Calculated properties

Calculations on N₂O₃Zr₈(110) (C2/m) (16.4 Å film) with vdW-DF-cx yield an E_vac − EF of 2.55 eV.

Calculations on Ag₅Sn(100) (Cmmm) (6.3 Å film) with r2SCAN yield an E_vac − EF of 4.25 eV.

With r²SCAN+SOC, we obtain for Ag₂Pt₃(001) (I4/mmm) (10.1 Å film) an E_vac − EF of 4.36 eV.

With PBEsol, we obtain for the (112̄0) facet of millerite (NiS) (9.4 Å film) an E_vac − EF of 5.31 eV.

Calculations on the (10-10) surface of Zr2Fe3Si (P63/mmc) (12.8 Å film) with HSE06 yield an E_vac − EF of 3.76 eV.

With LDA, we obtain for AlGa₂LaMg(100) (I4̄m2) (4.3 Å film) an E_vac − EF of 3.64 eV.

Calculations on the (110) surface of YAlC (Cmcm) (16.2 Å film) with r²SCAN+SOC yield an E_vac − EF of 3.23 eV.

Calculations on Cu₂Ni(0001) (P3̄m1) (12.2 Å film) with r²SCAN+rVV10 (remark: doubtful) yield an E_vac − EF of 5.04 eV.

With r²SCAN+SOC, we obtain for Ge₂LaLi(001) (Pnma) (16.2 Å film) an E_vac − EF of 3.42 eV.

Calculations on GeHfNb₂(001) (Cmcm) (4.1 Å film) with HSE06 yield an E_vac − EF of 4.10 eV.

Experiment gives Cu3Ge (ε1 (orthorhombic), Pmmn) a work function of 4.47 eV (film, epitaxial on c-plane sapphire, twinned, average over surface, KPFM). With r2SCAN, we obtain for Cu₃Ge(311) (Pm3̄m) (11.0 Å film) an E_vac − EF of 4.51 eV.

With PBEsol, we obtain for AuCNb₂(112̄0) (R3m) (7.8 Å film) an E_vac − EF of 3.81 eV.

Calculations on Ni₂RuW(100) (I4/mmm) (7.3 Å film) with WC yield an E_vac − EF of 4.38 eV.

Calculations on AuCo₂Zr₂(100) (P4/mbm) (6.9 Å film) with r²SCAN+rVV10 yield an E_vac − EF of 3.64 eV.

Calculations on the (11-20) surface of ScPdSi (P-6m2) (8.4 Å film) with r2SCAN yield an E_vac − EF of 4.09 eV.

With TM, we obtain for Co₂Ni₂Pd(101̄1) (R3̄m) (6.6 Å film) an E_vac − EF of 4.75 eV.

Calculations on STeW(001) (F4̄3m) (15.2 Å film) with HSE06 yield an E_vac − EF of 4.81 eV.

With HSE06, we obtain for NbNiTi(010) (Ima2) (9.1 Å film) an E_vac − EF of 3.47 eV.

With LDA, we obtain for a Cl-on-Se substitution in a sheet of PtS₄Se₂Ta₂ (1 in 10) an E_vac − EF of 5.40 eV.

Calculations on ordered AlP₀.₅As₀.₅(112̄0) (R3̄m) (7.2 Å film) with LDA yield an E_vac − EF of 4.97 eV.

Calculations on LaNRu₂Si₂(100) (I4/mmm) (8.1 Å film) with PBEsol yield an E_vac − EF of 4.33 eV.

With HSE06, we obtain for a (100) slab of Ni₃Ru₄ (about 8 Å thick ({221} on the underlying cubic axes), with Fe for the outermost Ru) (remark: doubtful) an E_vac − EF of 4.01 eV.

With PBEsol, we obtain for the (100) surface of NbRuNiAl (I-4m2) (6.0 Å film) an E_vac − EF of 4.38 eV.

With rVV10, we obtain for Pd₄RhTi₅(101) (P4/mmm) (8.4 Å film) an E_vac − EF of 4.21 eV.

With mBEEF, we obtain for a (110) slab of AgAu₈ (about 12 Å thick ({100} on the underlying cubic axes), with Pt for the outermost Au) an E_vac − EF of 5.97 eV.

Calculations on Cu₄Y₃Zn₂(010) (C2/m) (8.5 Å film) with PBEsol yield an E_vac − EF of 3.66 eV.

Calculations on the (110) surface of InAu2Sb (P4/mmm) (5.6 Å film) with r2SCAN yield an E_vac − EF of 4.37 eV.

With r²SCAN+rVV10, we obtain for the (100) surface of α-Sr2VO4 (I4/mmm) (7.6 Å film) an E_vac − EF of 2.56 eV.

With r²SCAN+D3(BJ), we obtain for BiSc₂Se(101̄0) (R3̄m) (3.4 Å film) an E_vac − EF of 4.02 eV.

With optPBE-vdW, we obtain for Mo₅Pt₄(110) (I4/mmm) (11.8 Å film) an E_vac − EF of 4.75 eV.

With HSE06, we obtain for AsFe₃(111) (Pm3̄m) (4.1 Å film) (remark: doubtful) an E_vac − EF of 4.29 eV.

Calculations on Mo₄V(010) (C2/m) (8.7 Å film) with HSE06 yield an E_vac − EF of 4.54 eV.